Compound; Symmetry; System; Method; Remark; Result
Rb2NaZrOF5; I4mm; -; SevenNet-l3i5+D3(BJ) (machine-learned potential); -; V/N 17.0 Å3/atom
CrNi4; I4/m; (001) surface, 3.4 Å film; r2SCAN+SOC; -; "density of states within about 0.2 eV of the Fermi energy 1.364 states/eV per atom; max. atomic spin moment m_s 3.842 μB; highest atom-resolved orbital moment m_L in absolute value 0.060 μB"
ScBr2I; C2/m; freestanding sheet, 2 layers thick; HISS; -; valence band maximum below the vacuum level 7.89 eV
SbGaO3; Cm; -; GGA-PBEsol; -; θ_D^el 367.6 K
V3B4; Immm; (010) facet, 7.5-Å-thick slab; r²SCAN; -; density of states within about 0.2 eV of the Fermi energy 0.627 states/eV per atom
VGeO4; I41md; -; mBEEF; doubtful; electron effective mass 2.66 mₑ
In3Sn; I4/mmm; (100) facet, 4.7-Å-thick slab; HISS; doubtful: it includes the strain energy of another functional's geometry; surface formation energy 0.48 J/m²
AgAl8; I4/mmm; -; PET-OMAD-S (machine-learned potential); without LO-TO splitting; highest-frequency Γ mode without LO–TO splitting 281 cm-1